Mg12Cd5Zn12GeSe30 in Cm, (010) surface by r²SCAN → surface energy γ 0.44 J/m^2
MgCr3N4 in Pm-3m by r²SCAN → total magnetic moment per atom 0.00 μB per atom
tetragonal Co₅Au₂Ga₂ in I4/mmm, No. 139 by r²SCAN → ρ 11.66 g cm⁻³, decomposition energy (negative if stable) 93 meV/atom, cohesive energy per atom 4.02 eV/atom, DOS(E_F) 0.46 per eV per atom
CrB-type SrGe in Cmcm, No. 63 by r²SCAN → total magnetic moment per atom 0.00 μB per atom
rhombohedral PbZrO₃ in R3c, No. 161 by r²SCAN → G 55 GPa, Young's modulus 136 GPa
trigonal Nb₂C in P3̄m1, No. 164, (011̄1) facet by r2SCAN+rVV10 → surface energy γ 2.75 J/m^2
monoclinic ScIn₇O₁₂ in C2/c, No. 15 by r²SCAN → mean atomic volume 13.0 Å^3/atom
Mg11GaSe8S4 in P1, (001) surface by r²SCAN → surface energy γ 0.55 J/m^2